Task: estimate the r²SCAN+D3(BJ) result for a 2D form of SrO4Cl2 [Ccce, orthorhombic] (number of layers: 2).
Answer: average electron effective mass 0.71 m0

Q: What does PBEsol+DMFT give for copper at the nickel position (11-fold site) in MnNi5P [P4/mmm, tetragonal] (1 out of 20)?
A: The maximum long-time d-shell magnetic moment in the paramagnetic phase is 3.687 μB and the max. d-shell μ_inst is 3.817 μB.

Q: What does GFN1-xTB (tight binding) give for zinc-blende GeC [F-43m]?
A: The bulk modulus is 159 GPa.

Q: What does HSE give for antifluorite Mg2Pb?
A: The near-Fermi-level density of states (DOS, window half-width ≈ 0.4 eV) is 0.065 states/eV per atom.

Task: estimate the r²SCAN result for a neutral S interstitial in WVS2Se2 [Pm] (24-atom cell, from the pure elements) (remark: doubtful: it includes the strain energy of another functional's geometry).
Answer: formation enthalpy 2.0 eV

Task: estimate the PBEsol+DMFT result for WVS4 [Pmma, orthorhombic].
Answer: maximum long-time d-shell magnetic moment in the paramagnetic phase 0.296 μB, max. d-shell μ_inst 1.800 μB and quasiparticle mass enhancement 1.222

Task: estimate the AM05 result for the neutral zinc vacancy (next to 2 S and 2 Te) in ordered Cd0.6Zn0.4S0.8Te0.2 [Imm2, orthorhombic] (30 atoms per supercell).
Answer: calculated widest band gap in the vicinity of the Fermi level 0.521 eV and calculated occupied-unoccupied gap 0.521 eV

Q: What does GGA-PBEsol give for antimony at the lead position in Y3PbC [Pm-3m, cubic] (1 out of 8)?
A: The ΔE_sub is -0.4 eV.

Q: What does HSE give for a neutral Ni vacancy (site 2 of 3) in MgNi2O4 [C2/m] (28-atom cell, from the pure elements) (remark: doubtful: it includes the strain energy of another functional's geometry)?
A: The formation enthalpy is 6.1 eV.

Task: estimate the HSE06+D3(BJ) result for the neutral selenium vacancy (site 2 of 6) in ordered HfSe1.5Te0.5 [Cm, monoclinic] (relative to the pure elements, supercell of 36 atoms) (remark: doubtful: it includes the strain energy of another functional's geometry).
Answer: formation enthalpy 4.4 eV

Task: estimate the MS-B86bl result for a film, in (0001) orientation, of Sc4Ir2Si (slab thickness of about 15 Å, indexed in the ordered cell, Sc atoms nearest the surface replaced with Hf).
Answer: near-Fermi-level density of states (DOS, window half-width ≈ 0.2 eV) 0.673 states/eV per atom

Task: estimate the r²SCAN+SOC result for TiPdZnAl(110) [F-43m, cubic] (10.9 Å thin film).
Answer: E_vac − EF 4.5 eV